crystal; symmetry; case; theory; remark; result
hexagonal lanthana; P-3m1; substitutional Ir impurity at the La site; r2SCAN; the spin is unsure; "unpaired electrons (charge -2) 0.0; unpaired electrons (charge -4) 0.0; local moment on the Ir atom (charge +4, in its PAW sphere) 1.18 μB; local moment on the Ir atom (charge +3, in its PAW sphere) 1.64 μB; local moment on the Ir atom (charge +2, in its PAW sphere) 1.25 μB; local moment on the Ir atom (charge +1, in its PAW sphere) 1.78 μB"
zinc-blende GaSb; F-43m; Se on Sb's site; r2SCAN+rVV10; -; "unpaired electrons (charge +1) 0.0; unpaired electrons (charge 0) 1; local moment on the Se atom (charge 0, in its PAW sphere) 0.07 μB"
fluorite calcium fluoride; -; substitutional Zr impurity at the Ca site; r2SCAN; the spin is unsure; unpaired electrons (charge -2) 2
normal spinel magnesium aluminate; -; Ru interstitial defect; r2SCAN; "the spin is unsure; a lower state may be missing; the guest may have taken a host atom's site"; "unpaired electrons (charge +4) 2; local moment on the Ru atom (charge +4, in its PAW sphere) 1.61 μB"
rhombohedral Bi3SbTe6; R-3m; Mn interstitial defect, an ordered alloy; r2SCAN+rVV10; a lower state may be missing; "unpaired electrons (charge +2) 5; local moment on the Mn atom (charge +2, in its PAW sphere) 4.30 μB"
CuAu-ordered Ga0.5Al0.5As; P-4m2; Si interstitial defect, an ordered alloy; r2SCAN; "the spin is unsure; a lower state may be missing; the guest may have taken a host atom's site"; unpaired electrons (charge +4) 0.0
monoclinic Al7BN8; Cm; substitutional Ce impurity at the B site, an ordered alloy; r2SCAN; -; "unpaired electrons (charge +1) 0.0; unpaired electrons (charge 0) 1; unpaired electrons (charge -2) 1; local moment on the Ce atom (charge 0, in its PAW sphere) 0.94 μB; local moment on the Ce atom (charge -2, in its PAW sphere) 0.87 μB"
rhombohedral LAO; -; Ag interstitial defect; r2SCAN; "the spin is unsure; a lower state may be missing"; "unpaired electrons (charge +3) 0.0; unpaired electrons (charge +2) 1; unpaired electrons (charge +1) 0.0; local moment on the Ag atom (charge +2, in its PAW sphere) 0.33 μB"
rhombohedral Bi2Te3; R-3m; Ru on Bi's site; r2SCAN+rVV10; the spin is unsure; "unpaired electrons (charge +1) 2; unpaired electrons (charge 0) 1; unpaired electrons (charge -1) 0.0; local moment on the Ru atom (charge +1, in its PAW sphere) 1.04 μB; local moment on the Ru atom (charge 0, in its PAW sphere) 0.69 μB"
triclinic ordered GeSe0.75S0.25; P-1; substitutional Mn impurity at the Ge site, an ordered alloy, on the 2i site with 1 S + 2 Se neighbours at a mean 2.53 Å; r2SCAN+rVV10; -; "unpaired electrons (charge 0) 5; local moment on the Mn atom (charge 0, in its PAW sphere) 4.38 μB"